First-principles data

At the HSE06 on r²SCAN geometries level, an O vacancy holding one H (charge 0; as H on metal; the missing O was bonded to 1 In and 2 Ga; nearest metals Ga at 1.8 Å, Ga at 2.2 Å, In at 2.4 Å, In at 3.2 Å and In at 3.7 Å) in non-crystalline InGaZnO$_{4}$ formed by cooling at 3 kelvin per picosecond (remark: not checked against measurements; a learned potential made the glass; it may ionize in a larger cell; this form is never the stable one in HSE06) shows a standard deviation of the whole ESR pattern from In, Ga and H hyperfine splittings of 168.7 mT, a standard deviation of the whole ESR pattern from In, Ga and H hyperfine splittings (without the nucleus that adds most) of 27.3 mT and a participation ratio of the spin (as a share of a cell of about 170 atoms) of 0.022.
According to G0W0@ωB97X-D3(BJ)//ωB97X-D3(BJ), gaseous ZnF(acac) (name: (acetylacetonato)fluorozinc) (remark: not checked against measurements) has a binding energy of occupied level 20 (counted from the highest, with levels of like energy grouped) of 18.9 eV, a binding energy of occupied level 21 (counted from the highest, with levels of like energy grouped) of 20.0 eV, a binding energy of occupied level 22 (counted from the highest, with levels of like energy grouped) of 23.2 eV, a binding energy of occupied level 23 (counted from the highest, with levels of like energy grouped) of 24.5 eV, a binding energy of occupied level 24 (counted from the highest, with levels of like energy grouped) of 25.3 eV and a binding energy of occupied level 25 (counted from the highest, with levels of like energy grouped) of 32.3 eV.
According to r²SCAN+rVV10, a Mo vacancy near the interface of amorphous HfO$_{2}$ on monolayer MoS$_{2}$ (depth 3.0 Å in the MoS$_{2}$ monolayer from interface 1, 6 S neighbours) (remark: one site in one model; shallow levels aren't counted; includes a wider rearrangement of the stack; the carrier is trapped on other atoms nearby) has a stable charge with the Fermi level at the VBM of monolayer MoS2 of 4 e and a stable charge with the Fermi level at the CBM of monolayer MoS2 of -2 e.
At the PBEsol on rescaled r²SCAN geometries level, C trapped at a vacancy of Zr in ZrB2 (P6/mmm) (C next to 3 B, host B displaced off the lattice sites, including the vacancy's formation, C taken from diamond, removed Zr referred to the pure element) (remark: not checked against measurements) shows a solution energy (without zero-point energy) of 8.50 eV.
According to r²SCAN+rVV10, cluster of 3 Mg atoms on Rh(111) (lowest-energy structure found, unreacted with the surface) (remark: this method missed its lab check; the slab's magnetism may be an artefact) has a binding energy per atom against isolated adatoms (positive if bound) of -0.02 eV, an energy to detach one atom as an isolated adatom of 0.00 eV, an energy per atom relative to the bulk metal of -1.00 eV and a binding energy per atom against free atoms (positive if bound) of 2.81 eV.
According to r²SCAN on HSE06 geometries, a nearest-neighbor Sc$_{Hf}$–Y$_{Zr}$ pair in HZO (Pc) (polar orthorhombic phase, Hf and Zr in alternate (001) planes, charge -1, spin 1/2, about C1 symmetry, nucleus: O with 1 Hf at 2.04 Å, 1 Sc at 2.16 Å and 1 Zr at 2.16 Å, 2.73 Å from the atom with the most spin) (remark: this charge is never the stable one) has a net spin on the atom (in its Voronoi cell) of 0.064 electrons.
According to r²SCAN, a Zn atom (bonded to 5 O; 3.64 Å from the defect) at interstitial H (charge +1; as a hydroxyl; nearest metals Zn at 2.5 Å, In at 2.5 Å, Ga at 2.7 Å, In at 2.7 Å and In at 2.9 Å) in amorphous mixed oxide of indium, gallium and zinc in the atomic proportions 2:1:1 (remark: not checked against measurements; a learned potential made the glass; includes a lasting rearrangement of the glass; without the cell's charged background, about 0.2 eV higher per unit of positive charge; with the core hole its sign may differ) has an initial-state Zn 1s binding-energy shift (relative to its element's mean in the defect-free film) of -0.66 eV and an initial-state Zn 1s binding-energy shift (relative to the same atom without the defect) of -0.04 eV.
At the PBEsol + non-self-consistent spin-orbit coupling on rescaled r²SCAN geometries level, a freestanding 1.9 nm thick membrane with (10$\bar{1}$1) surface orientation, made of rhenium (P6$_{3}$/mmc) (conduction along [11$\bar{2}$$\bar{3}$] at 300 K, 18 layers of atoms, each face ending in Re and cut 0.35 Å above the layer beneath) (remark: not checked against measurements) shows a ballistic conductance per width (Fermi level shifted by -0.2 eV) of 15.0 G₀/nm, a ballistic conductance per width (Fermi level shifted by -0.1 eV) of 13.7 G₀/nm, a ballistic conductance per width (Fermi level shifted by +0.1 eV) of 11.0 G₀/nm and a ballistic conductance per width (Fermi level shifted by +0.2 eV) of 12.4 G₀/nm.
At the HSE06 on r²SCAN geometries level, an extra Mo atom in amorphous Al2SiO5 (charge +1, Fermi level at mid-gap, mean over cells' lowest sites) (remark: not checked against measurements; a learned potential made the glass) shows a solution energy (against a free Mo atom) of -2.15 eV.
At the CCSD(T)//ωB97X-D3(BJ) level, the gas-phase dissociative ionization e⁻ + GeF4(OH2) → GeF4 + H2O⁺ + 2 e⁻ (remark: not checked against measurements) shows a thermochemical threshold energy at 0 K of 12.79 eV.
According to r²SCAN+rVV10, the etch step (*Cl)(*PCl)InCl2 → the surface without it + InCl3(g) (InCl3 leaving; once the site has reacted with 3 Cl2) on adsorbate-free InP(110) (1.47 nm² surface cell) has a zero-point correction to the reaction energy (to the separated products) of -0.03 eV.
At the TASK on r²SCAN geometries level, Zn$_{2}$SnO$_{4}$ (P$_{4122}$) doped with W on 3.12% of the Zn sites (7.7×10²⁰ cm⁻³) (neutral dopant in a periodic supercell, site coordinated by 6 O, undoped r2SCAN lattice parameters, site symmetry 2, without SOC) (remark: not checked against measurements) shows a Fermi level above the conduction band edge (undoped host with as many electrons in rigid bands) of 0.888 eV and a density of states at the Fermi level (undoped host with as many electrons in rigid bands) of 1.6e+21 per eV per cm³.
According to CCSD(T)//ωB97X-D3(BJ), the protolytic elimination of HF from Nb(OH)F₄ + H₂O to form Nb(OH)₂F₃ in the gas phase (remark: the same calculation in ωB97M-V missed its lab check on activation energies; the saddle lies below the separated products; its basis overbinds saddles with such heavy atoms, so the barrier is probably too low) has an activation enthalpy at 298 K (from separated reactants, singlet path) of 1.5 kJ/mol.
According to transition-state theory with Eckart tunneling on PW6B95-D3(BJ)//ωB97X-D3(BJ), the gas-phase formation of WH$_{3}$Br$_{2}$ and HBr from WH$_{2}$Br$_{3}$ and H$_{2}$ by protonolysis (remark: the same calculation in ωB97M-V missed its lab check on rates; strong spin-orbit coupling is left out) has a log10 of the rate constant in cm³ molecule⁻¹ s⁻¹ (100 °C, high-pressure limit) of -27.3, a log10 of the rate constant in cm³ molecule⁻¹ s⁻¹ (200 °C, high-pressure limit) of -24.1, a log10 of the rate constant in cm³ molecule⁻¹ s⁻¹ (300 °C, high-pressure limit) of -22.0 and a log10 of the rate constant in cm³ molecule⁻¹ s⁻¹ (400 °C, high-pressure limit) of -20.5.
At the harmonic transition-state theory on RPBE//rev-vdW-DF2 level, Si$_{2}$Cl$_{6}$ decomposition (Si$_{2}$Cl$_{6}$* → 2 SiCl$_{3}$*) on Ni/Si-terminated NiSi(111) predosed with 2.6 PF$_{3}$ per nm² (surface cell area 1.16 nm²) (remark: only an estimate, as no saddle converged; may be too fast, as any rise to the separated fragments isn't counted; further bonds break past the saddle; the reactant is unbound in this method, so this means little) shows a log10 of the forward rate constant in s⁻¹ (200 °C) of -21.4, a log10 of the forward rate constant in s⁻¹ (300 °C) of -15.7 and a log10 of the forward rate constant in s⁻¹ (400 °C) of -11.6.
According to rev-vdW-DF2, the band of the Si-O stretch of OH bonded to Si (mixed with the motion of the slab's own bonds; one mode per cell) at the reacting site before the step O-H* + O-Hf(OMe)3* → (O)2Hf(OMe)2* + MeOH (earlier: Hf(OMe)4 monomer binds at O-H and loses OMe as MeOH) on amorphous SiO$_{2}$ surface with 4.1 OH groups per nm² (cell area 1.5 nm²) (remark: such values missed their lab check in r2SCAN+rVV10; one small patch, and a learned potential made the glass) has a harmonic wavenumber of 932 cm-1.